- amorphous HfO2 on amorphous InGaZnO4, In atom (bonded to 4 O at 2.03 to 2.17 Å; 2.6 Å into the amorphous InGaZnO4 from the interface) in a stack: r2SCAN ΔSCF on HSE06 geometries (remark: atoms' shifts narrowly missed their lab check; one small model of the interface) In 3d BE shift (reference: mean peak position inside the amorphous InGaZnO4 film) 0.13 eV
- Ba-alloyed SrTiO3 perovskite with 3 Ba on the Sr sublattice per 4 formula units, lowest arrangement found, (110) film at 0% biaxial strain, space group Pm: PBEsol (remark: not checked against measurements; for one orientation of the dopants) strain-induced energy change ΔE from the zero-stress state -0.2 meV per formula unit, average in-plane normal stress (positive in tension) 0.2 GPa
- amorphous Si4O5N2 network, reaction Si-O + HF → Si-F + H-O of one molecule with one Si-O bond, for one representative 1.59 Å Si–O bond, attacked Si coordinated by 4 O, leaving O by 2 Si, Si–O–Si angle 128°: rev-vdW-DF2 on r2SCAN+rVV10 geometries (remark: barely checked against measurements; a learned potential made the glass; probably about 0.2 eV too low, to judge by coupled cluster on molecules; the attacked bond doesn't fully break; a higher saddle may lie on the way) E(TS) − E(free molecule) − E(empty glass) 1.09 eV, reaction barrier measured from the molecule's most stable state beside the bond 1.42 eV
- theta-Al2O3 [C2/m], vacancy of Al next to a vacancy of O, charge 0, spin 1/2, on the Al site with 4 O at a mean 1.77 Å and the O site with 3 Al at a mean 1.83 Å, about Cs symmetry, nucleus: Al with 4 O at 1.73 to 1.80 Å, 3.21 Å from the atom with the most spin: PBEsol on HSE06 geometries (remark: the sign means little, as η is near 1) ²⁷Al C_Q -5.03 MHz
- single carbon atom substituted into the tantalum lattice 4.6 Å beneath the (110) face, C does not stay on-site when relaxed: rev-vdW-DF2 (remark: this method missed its lab check on pure metals) reaction energy for C substitution on the Ta site, consuming CH4(g) and producing 2 H2(g) and Ta(s) 2.90 eV
- phosphosilicate glass (PSG) with P:Si = 1:8 (Si32P4O74 model), reaction P-O + HF → P-F + H-O of one molecule with one P-O bond, averaged over 3 representative bonds: PBE0-D3(BJ) on r2SCAN+rVV10 geometries (remark: the same calculation in r2SCAN+rVV10 missed its lab check on reaction energies; the glass is a bond-switching model) ΔE_r with respect to the isolated gas molecule and the empty glass host (exothermic if < 0) 0.00 eV
- cubic NbN [Fm-3m], fully relaxed (001)[110] shear deformation: RPBE (remark: in r2SCAN the structure is unstable, or nearly so, even before it's strained) τ_true at shear strain γ = 17.5% 10.3 GPa, τ_true at shear strain γ = 21% 11.9 GPa, τ_true at shear strain γ = 24.5% 14.2 GPa, τ_true at shear strain γ = 28% 16.9 GPa, τ_true at shear strain γ = 31.5% 20.1 GPa, τ_true at shear strain γ = 35% 23.2 GPa
- gaseous Ni(mmp)2, mmp: 1-methoxy-2-methyl-2-propoxo: ωB97M(2)//PBE0-D3(BJ) relative energy of the broken-symmetry singlet (triplet = 0) 2.6 kJ mol⁻¹